r²SCAN gives orthorhombic Ni1 Si1 (space group Pnma) (MnP-type phase, cell edges b < a < c, stretched along [110] with zero transverse and shear stresses) (remark: the structure may change to another form before the highest stress) a bond distance r_Ni–Si (bond with the largest elongation, ε_tensile = 12.8%) of 2.715 angstrom, a bond distance r_Ni–Si (bond with the largest elongation, ε_tensile = 13.1%) of 2.726 angstrom, a bond distance r_Ni–Si (bond with the largest elongation, ε_tensile = 13.8%) of 2.752 angstrom, a bond distance r_Ni–Si (bond with the largest elongation, ε_tensile = 15%) of 2.805 angstrom and a bond distance r_Ni–Si (bond with the largest elongation, ε_tensile = 17.5%) of 2.923 angstrom.